First-principles data

Task: estimate the r2SCAN on r2SCAN+rVV10 geometries result for a surface W atom (bonded to 10 W, and to C of the adsorbate; level with the adsorbate-free surface's top heavy atom; one of 2 alike) beside reacted GaMe3 (split into CH3Ga (on W) and 2 × CH3 (on W)) on bare W(110) (coverage 0.88 per nm²) (remark: other products may be lower).
Answer: net Bader charge of the tungsten atom in the ground state 0.21 e and W Bader charge (core-hole state, incl. hole charge) -0.38 e

Task: estimate the RPBE//rev-vdW-DF2 result for Nb(CH3NCH2)(N(CH3)2)4 adsorbed on Si-terminated NbSi2(10-12) (remark: the same calculation in rev-vdW-DF2 missed its lab check).
Answer: E_form using solid Nb and CH4, NH3 and H2 gases as references 12.98 eV

Q: What does HSE06 on r2SCAN geometries give for an O atom (bonded to 1 In, 1 Ga and 2 Zn; 2.69 Å from the defect) at an O vacancy holding one H (charge -1; as H on metal; the missing O was bonded to 2 In and 1 Ga; nearest metals In at 1.6 Å, In at 2.0 Å, In at 2.9 Å, In at 3.5 Å and Ga at 3.5 Å) in amorphous InGaZnO4 of low density (5.24 g/cm³) (remark: such values missed their lab check; a learned potential made the glass; metals trap two of the electrons, and in HSE06 such forms are almost never as stable as charge +1)?
A: The C_Q (e²qQ/h) of ¹⁷O is -1.52 MHz.

Task: estimate the r2SCAN-D4//ωB97X-D3(BJ) result for SiH3N(CH3)2 + HCl → SiH2ClN(CH3)2 + H2 (gas-phase protonolysis).
Answer: ΔHr(T = 298 K) -107.3 kJ mol⁻¹

Q: What does rev-vdW-DF2 give for the reaction Ir(Me-amd)(CO)2* → Ir(Me-amd)(CO)* + CO* on Si-terminated IrSi(011) (axes b < a < c) (Me-amd: N,N'-dimethylacetamidinate) (remark: this method puts whole depositions too far uphill)?
A: The ΔrE for separately adsorbed species is -0.31 eV.

Q: What does PBEsol on r2SCAN+rVV10 geometries give for a free-standing (101) film of 6 cation layers cut from tetragonal (P42/nmc) HfO2 (indexed on a 3.6 × 3.6 × 5.2 Å cell, bare, doped with 1 Zr for Hf per 45 Å² cell, dopants in the outermost cation layer) (remark: not checked against measurements; the doped film is only metastable)?
A: The solution energy (taking up monoclinic ZrO2 and giving off monoclinic HfO2) is -0.145 eV per Zr and the doping-induced change in the vacuum level difference (dopant-side surface minus opposite surface) is -0.03 eV.

Q: What does ωB97M-V/SMD//B3LYP-D4 give for the aqueous cleavage of the Ge-Ge bond of GeH2(GeH3)-GeH3 (a cluster model of germanium) by water (helped by F⁻) (extra explicit H2O: 3, etchant: 1 mol/L, pathway: direct, no adduct) (remark: this method missed its lab check; the change with temperature is unreliable; ωB97M-V's barriers for Ge and SiGe are far above those from measured etch rates)?
A: The Gibbs energy of activation at 80 °C taken as the largest increase from the reactants or any preceding minimum is 161.0 kJ mol⁻¹ and the log10 k (Eyring, per bond, k in s⁻¹, 80 °C, 1 M etchant) is -10.9.

Task: estimate the r2SCAN+rVV10//rev-vdW-DF2 result for the reaction Ru(Me-amd)2(CO)2* → Ru(CH3NC(CH3)NCH2)(Me-amd)(CO)2* + H* on Ru(0001) precovered with 10.1 H per nm² (1.59 nm² cell, Me-amd: N,N'-dimethylacetamidinate) (remark: the same calculation in rev-vdW-DF2 missed its lab check on clean surfaces' barriers; the search may have missed a lower arrangement of the layer).
Answer: Ea from the adsorbed reactant 0.88 eV

Task: estimate the DFT-r2SCAN result for an In atom (neighbours O at 2.11, 2.23, 2.24, 2.25 and 2.62 Å; H at 1.73 Å; nearest metal Ga at 3.12 Å; 1.73 Å from the defect) at interstitial H (charge -1; as H on metal; nearest metals In at 1.7 Å, Ga at 2.6 Å, Zn at 2.7 Å, Ga at 2.8 Å and Zn at 3.1 Å) in a-InGaZnO (In:Ga:Zn = 2:1:3) (remark: not checked against measurements; a learned potential made the glass; usually not the lowest form at this charge; includes a lasting rearrangement of the glass; without the cell's charged background, about 0.2 eV higher per unit of positive charge; with the core hole its sign may differ).
Answer: initial-state In 1s binding energy relative to the average for indium in the defect-free film 0.06 eV and In 1s BE shift (initial state only, same atom, defective minus pristine) -0.25 eV

Task: estimate the HSE06 on r2SCAN+rVV10 geometries result for gallium-doped Hf0.5Zr0.5O2 in the polar Pca2_1 phase, Ga on 6.25% of cation sites with compensating V_O on 1.56% of O sites ((111) film, -1% biaxial strain, Hf15Zr15Ga2O63 SQS cell, homogeneous polarization switching via the tetragonal phase) (remark: not checked against measurements; the tetragonal structure is distorted).
Answer: polarization switching barrier 36.6 meV per formula unit

Task: estimate the r2SCAN + harmonic transition-state theory result for fluorine hopping between interstitial positions in titanium aluminide [#123] (along the fastest direction [001], p(F2) = 1 bar, assuming a dilute solution and no compound formation) (remark: not checked against measurements; run without spin, though r2SCAN would give the crystal moments; beyond the dilute limit, so only a formal value).
Answer: base-10 logarithm of the permeability in atoms per meter per second at 100 °C 36.7, base-10 logarithm of the permeability in atoms per meter per second at 400 °C 28.6 and base-10 logarithm of the permeability in atoms per meter per second at 800 °C 24.8

Task: estimate the transition-state theory on HSE06-D3(BJ)//r2SCAN+rVV10 result for the reaction Si-H* + SiH3Cl → Si-Cl* + SiH4 on silicon (100) surface, 2×1 dimer reconstruction, with one hydrogen atom on each dimer atom (at a gas pressure of 10 Pa, in a 1.18 nm² simulation cell) (remark: r2SCAN+rVV10 missed its lab check on sticking probabilities).
Answer: Arrhenius activation energy Ea with the adsorbed state as initial state, T = 250 °C 1.70 eV, log10 k_fwd (k_fwd in s⁻¹, adsorbed reactant) at 250 °C -3.5, lg(k_rev/s⁻¹), T = 250 °C -4.1 and log10 γ (γ = reaction probability per collision) at 250 °C -16.2